DFT results

| Formula | Space group | System | Theory | Remark | Result |
|---|---|---|---|---|---|
| trigonal ZrSnS3Se | P3m1 | N-on-Se substitution, 1 out of 4 | r²SCAN+D3(BJ) | - | total magnetization of the cell 1.003 Bohr magnetons |
| monoclinic ordered Mg0.25Zn0.75O | Cm | Mn-on-Zn substitution (site 2 of 3), 1 out of 12 | revPBE | - | total magnetization of the cell 5 Bohr magnetons; maximum atom-resolved spin moment 4.450 Bohr magnetons |
| wurtzite ZnS | - | neutral Li at an interstitial site, 36 atoms per supercell | PBEsol+D3(BJ) | doubtful | total magnetization of the cell 0.000 Bohr magnetons; maximum atom-resolved spin moment 0.000 Bohr magnetons |
| orthorhombic TlGeI3 | Cmcm | neutral vacancy on the I sublattice (site 2 of 2), 30 atoms per supercell | PBE | doubtful | total magnetization of the cell 0.250 Bohr magnetons; maximum atom-resolved spin moment 0.019 Bohr magnetons |
| rhombohedral GaAlO3 | R32 | neutral vacancy on the Al sublattice, 40 atoms per supercell | PBE+D3(BJ) | - | total magnetization of the cell 2.999 Bohr magnetons; maximum atom-resolved spin moment 0.429 Bohr magnetons |
| trigonal ordered In0.75Ga0.25N | P3m1 | neutral vacancy on the Ga sublattice, 32 atoms per supercell | PBE | - | total magnetization of the cell 2.997 Bohr magnetons; maximum atom-resolved spin moment 0.494 Bohr magnetons |
| Bi2Sb2S3Te3 | - | Sn-on-Bi substitution in a sheet, 1 out of 4 | r2SCAN | doubtful: the moment doesn't fit the electron count, so bands are partly filled on this k-mesh | total magnetization of the cell 0.778 Bohr magnetons; maximum atom-resolved spin moment 0.132 Bohr magnetons |
| rhombohedral Li2TaNbO6 | R3 | neutral F at an interstitial site, 40 atoms per supercell | PBEsol | - | total magnetization of the cell 1 Bohr magnetons; maximum atom-resolved spin moment 0.158 Bohr magnetons |
| Al8Se7S | Cm | Si substituting for Al (site 8 of 8), 1 in 16 | r2SCAN | doubtful: the moment doesn't fit the electron count, so bands are partly filled on this k-mesh | total magnetization of the cell 0.872 Bohr magnetons; maximum atom-resolved spin moment 0.058 Bohr magnetons |
| trigonal Ga3AlN2P2 | P3m1 | Pb-on-Al substitution, 1 out of 4 | r2SCAN | doubtful | total magnetization of the cell 0.375 Bohr magnetons; maximum atom-resolved spin moment 0.076 Bohr magnetons |
| tetragonal BPS4 | I-4 | Ge-on-B substitution, 1 out of 5 | r2SCAN | - | total magnetization of the cell 0.999 Bohr magnetons; maximum atom-resolved spin moment 0.184 Bohr magnetons |
| MgZnO2 | Cm | N substituting for O (site 5 of 6), 5.56% N | PBE | - | total magnetization of the cell 0.998 Bohr magnetons; maximum atom-resolved spin moment 0.491 Bohr magnetons |
| cubic VNiSi | F-43m | Fe-on-Ni substitution, Fe doping level: 25% | LDA | - | total magnetization of the cell 1.436 Bohr magnetons; maximum atom-resolved spin moment 0.388 Bohr magnetons |
| tetragonal ordered W0.5Mo0.5O3 | P4mm | neutral vacancy on the O sublattice (next to 1 Mo), 32 atoms per supercell | PBE | doubtful | total magnetization of the cell 0.444 Bohr magnetons; maximum atom-resolved spin moment 0.094 Bohr magnetons |
| HfTi2VO8 | P2 | La substituting for Hf, 1 in 4 | PBEsol | - | total magnetization of the cell 3 Bohr magnetons; maximum atom-resolved spin moment 0.641 Bohr magnetons |
| RbMnSb | P4/nmm | neutral Rb vacancy, under -1.5% of biaxial strain in the (001) plane (on the ordered crystal's own axes), 24-atom cell | PBE | doubtful | total magnetization of the cell 0.002 Bohr magnetons; maximum atom-resolved spin moment 4.079 Bohr magnetons |